First-principles data

When Cu3AgBi2O6 [P2_1/c] is calculated with AM05 (remark: doubtful: it includes the strain energy of another functional's geometry), the energy of mixing from Ag2BiO3 and Cu2BiO3 in the Pc structure is -19.50 meV/atom. When CuAg3Bi2O6 [Pc] is calculated with HSE06 (remark: doubtful: the cell and its end members may not have kept one structure), the energy of mixing from Ag2BiO3 and Cu2BiO3 in the Pc structure is -0.052 meV/atom.